Calculated properties

With RPBE, we obtain for P on the O site (site 1 of 4) in monoclinic O4SiSn (P2_1) (1 in 16) a net spin moment of the cell of 1 μB and a largest spin moment on one atom of 0.329 μB. With PBE, we obtain for the C40 niobium disilicide(0001) surface (P6_222) (6.6 Å film) a surface energy of 2.3 J/m². With LAK, we obtain for Bi on the Se site in trigonal Cd2HgSeTe2 (P3m1) (1 in 4) (remark: doubtful) a net spin moment of the cell of 0.976 μB. With HSEsol, we obtain for cubic BaO6PbSnZr (F-43m) a calculated band gap of 4.3 eV. Calculations on Co on the vanadium site in tetragonal N3Ti2V (I4/mmm) (1 in 5) with PBEsol yield a substitution energy of 3.1 eV. With MACE-MPA-0 (machine-learned potential), we obtain for rhombohedral Al3GePd4 (R3) a formation energy of -0.8 eV per atom. With PW91, we obtain for the monoclinic indium disilicate(110) surface (C2/m) (5.2 Å film) a calculated smallest direct gap of 2.132 eV. With LDA, we obtain for Sb on the Se site (next to 3 Cr) in trigonal CrPtSe4 (P-3m1) (1 in 16) a density of states within about 0.4 eV of the Fermi level of 0.342 states/eV per atom, a spin polarisation near the Fermi level of 27.01 %, a net spin moment of the cell of 9.468 μB and a largest spin moment on one atom of 2.601 μB.